NbVC in P3m1 | PBEsol | near-Fermi-level density of states (DOS, window half-width ≈ 0.2 eV) 0.593 states/eV per atom | average Fermi velocity 2.362 10⁵ m/s | elastic modulus C<sub>11</sub> 428.7 GPa | elastic modulus C<sub>12</sub> 145.7 GPa | elastic modulus C<sub>13</sub> 124.7 GPa | elastic modulus C<sub>33</sub> 420.4 GPa